BiSbIn$_{6}$S$_{12}$ (Pm) by PBEsol → ΔH$_{mix}$ relative to BiIn$_{3}$S$_{6}$ (P21/m) and SbIn$_{3}$S$_{6}$ (P21/m) -0.299 meV/atom